First-principles data

gaseous Si(OMe)2 (name: dimethoxosilicon) was studied in G0W0@ωB97X-D3(BJ)//ωB97X-D3(BJ), where its electron binding energy of occupied level 1, numbered downward from the highest with degenerate levels taken together equals 9.3 eV, its electron binding energy of occupied level 2, numbered downward from the highest with degenerate levels taken together equals 11.0 eV, its electron binding energy of occupied level 3, numbered downward from the highest with degenerate levels taken together equals 11.7 eV, its electron binding energy of occupied level 4, numbered downward from the highest with degenerate levels taken together equals 12.0 eV, its electron binding energy of occupied level 5, numbered downward from the highest with degenerate levels taken together equals 12.5 eV and its electron binding energy of occupied level 6, numbered downward from the highest with degenerate levels taken together equals 15.1 eV. an additional He atom in a-Ti37Al27C36 (in one cell, at the highest saddle of the easiest endless path, with nearby atoms Al 2.14, Al 2.15, Al 2.20, C 2.24, C 2.35, Ti 2.51, Ti 2.53, Ti 2.95, Ti 3.17, Ti 3.20 Å away, without zero-point energy) was studied in r²SCAN (remark: not checked against measurements; a cell of the glass isn't fully settled; the settled glass's own saddles weren't calculated, which makes the barrier unsure; for H in metallic glasses such barriers are mostly above the measured ones; a learned potential made the glass), where its activation energy for helium permeation per atom, relative to the gas equals 2.65 eV.